Simulation summary

Crystal; Space group; Theory; Result
Pb2CdCl6; Pnnm; r2SCAN+rVV10; "calculated direct gap Eg^dir 3.81 eV; calculated Eg (with SOC) 3.18 eV"
Ga2SeS2; Imm2; DFT-r2SCAN; calculated direct gap Eg^dir 1.28 eV
K2HgGeTe4; I-42m; DFT-HSE06; "calculated direct gap Eg^dir 1.06 eV; calculated Eg (with SOC) 0.75 eV; calculated direct band gap with SOC 1.02 eV"
iron(III) metaphosphate; P-1; DFT-HSE06; calculated direct gap Eg^dir 3.47 eV
BaHfSe2S; P4/mmm; DFT-HSE06; "calculated direct gap Eg^dir 1.44 eV; calculated Eg (with SOC) 0.90 eV; calculated direct band gap with SOC 1.21 eV"
BaAsO2Cl; Cmcm; DFT-HSE06; "calculated direct gap Eg^dir 4.20 eV; calculated Eg (with SOC) 4.19 eV"
MnAuF6; C2/c; DFT-HSE06; "calculated direct gap Eg^dir 2.11 eV; calculated Eg (with SOC) 2.02 eV"
CsCaCuCl4; P21/m; DFT-HSE06; "calculated direct gap Eg^dir 4.63 eV; calculated Eg (with SOC) 4.52 eV"